Calculated properties

[HSE06] wurtzite GaN (P63mc), Ca on Ga's site next to Ca on Ga's site, charge -1, spin 1/2, about Cs symmetry, nucleus: Ca with 5 N at 2.20 to 2.93 Å, part of the defect, 2.29 Å from the atom with the most spin (remark: the isotropic part lacks core polarization): ⁴³Ca principal hyperfine constant A_1 (smallest in magnitude) = 1.42 MHz, Ca-43 hyperfine principal value with the intermediate modulus = 1.70 MHz, largest-magnitude principal value of the ⁴³Ca hyperfine tensor = -4.45 MHz